HSE gives a Si vacancy near the interface of SiO2 on Si(001) (model 3) (7.6 Å into the Si from interface 1, at a site bonded to 4 Si) (remark: one site in one model; this method missed its lab check) a vertical level above valence band of Si (charge 0 to -1) of 1.02 eV, a relaxation energy after the vertical transition (charge 0 to -1) of 0.35 eV, a vertical level above valence band of Si (charge -1 to 0) of 0.35 eV, a relaxation energy after the vertical transition (charge -1 to 0) of 0.31 eV and a mass-weighted displacement ΔQ between the charge states (0/-1) of 7.1 amu^½ Å.